Computed values

Formula, Space group, Theory, Result
MgCu2SiSe4, I-42m, r²SCAN, elastic constant (C11) 91.3 GPa; elastic constant (C12) 58.6 GPa; elastic constant (C13) 54.3 GPa; elastic constant (C33) 83.3 GPa; elastic constant (C44) 36.1 GPa; elastic constant (C66) 36.0 GPa
MnPd6Au2, C2/m, r²SCAN, elastic constant (C46) -1.0 GPa
BaAs2F12, P1, r²SCAN+rVV10, elastic constant (C45) 2.8 GPa; elastic constant (C46) 1.0 GPa; elastic constant (C56) 0.6 GPa
Pt7ScSr2P3, I-4m2, r²SCAN, elastic constant (C11) 224 GPa; elastic constant (C12) 109 GPa; elastic constant (C13) 118 GPa; elastic constant (C33) 242 GPa; elastic constant (C44) 77.1 GPa; elastic constant (C66) 43.6 GPa
AuRh2Si, P4/mmm, r²SCAN, elastic constant (C11) 346 GPa; elastic constant (C12) 153 GPa; elastic constant (C13) 153 GPa; elastic constant (C33) 276 GPa; elastic constant (C44) 68.0 GPa; elastic constant (C66) 47.2 GPa
OsPr3, Pnma, r²SCAN, elastic constant (C11) 88.7 GPa; elastic constant (C12) 39.4 GPa; elastic constant (C13) 40.4 GPa; elastic constant (C22) 65.8 GPa; elastic constant (C23) 35.3 GPa; elastic constant (C33) 64.1 GPa
Sn2Ru2YLa, Cm, r²SCAN, elastic constant (C46) 10.7 GPa
Fe2NbV3P6O24, P1, r²SCAN+U, elastic constant (C44) 59.5 GPa; elastic constant (C55) 53.4 GPa; elastic constant (C66) 51.5 GPa; elastic constant (C14) -6.0 GPa; elastic constant (C15) -9.6 GPa; elastic constant (C16) -6.3 GPa
C10H9ClO2, P-1, r²SCAN+rVV10, elastic constant (C24) -1.5 GPa; elastic constant (C25) 3.1 GPa; elastic constant (C26) -2.7 GPa; elastic constant (C34) -2.1 GPa; elastic constant (C35) -1.6 GPa; elastic constant (C36) -2.9 GPa
Ga2ZnTe2S2, C2, r²SCAN+rVV10, elastic constant (C11) 110 GPa; elastic constant (C12) 35.6 GPa; elastic constant (C13) 13.4 GPa; elastic constant (C22) 61.2 GPa; elastic constant (C23) 32.8 GPa; elastic constant (C33) 74.6 GPa
CoY3La, C2/m, r²SCAN, elastic constant (C11) 63.3 GPa; elastic constant (C12) 39.4 GPa; elastic constant (C13) 28.1 GPa; elastic constant (C22) 65.8 GPa; elastic constant (C23) 25.3 GPa; elastic constant (C33) 71.2 GPa
Zn2Cu2LaCa2Si4, Immm, r²SCAN, elastic constant (C44) 42.3 GPa; elastic constant (C55) 62.9 GPa; elastic constant (C66) 47.0 GPa